Calculated properties

Crystal & System & Functional & Remark & Energy to split into adsorbed clusters of 3 and 3 atoms [eV] \\
\hline
Mo_6 cluster on the clean TiC(100) surface & lowest-energy isomer identified, without surface reaction & r²SCAN+rVV10 & this method missed its lab check; rests on an intact structure that is metastable against reacting with the surface & 3.15 \\
Co_6 on TiN(111) with the next N plane completely substituted by O & lowest-energy isomer identified, without surface reaction & r²SCAN+rVV10 & this method missed its lab check; rests on an intact structure that is metastable against reacting with the surface; an idealized termination & 2.00 \\